Simulation summary

crystal  space group  theory  result
Rb2ZrTe3  P21/c  r2SCAN+rVV10  EFG tensor eigenvalue V_zz for Zr -3.14 ×10²¹ V/m²; EFG asymmetry parameter η at the Zr site 0.30; Zr quadrupolar coupling magnitude 13.4 MHz; highest pure quadrupole resonance frequency of zirconium 3.94 MHz
YMg₃Cu  Cmmm  r²SCAN  EFG tensor eigenvalue V_zz for Y 1.32 ×10²¹ V/m²; EFG asymmetry parameter η at the Y site 0.27; EFG tensor eigenvalue V_zz for Cu 1.35 ×10²¹ V/m²; EFG asymmetry parameter η at the Cu site 0.84; Cu quadrupolar coupling magnitude 7.18 MHz; highest pure quadrupole resonance frequency of copper 3.99 MHz
cobalt distannide  C2/m  r²SCAN  EFG tensor eigenvalue V_zz for Co -2.94 ×10²¹ V/m²; EFG asymmetry parameter η at the Co site 0.86; Co quadrupolar coupling magnitude 29.8 MHz; highest pure quadrupole resonance frequency of cobalt 5.88 MHz
Pd₃Pt₃In  P6₃/m  r²SCAN  EFG tensor eigenvalue V_zz for Pd 2.78 ×10²¹ V/m²; EFG asymmetry parameter η at the Pd site 0.44; Pd quadrupolar coupling magnitude 44.4 MHz; highest pure quadrupole resonance frequency of palladium 12.9 MHz; EFG tensor eigenvalue V_zz for In 3.95 ×10²¹ V/m²; EFG asymmetry parameter η at the In site 0.00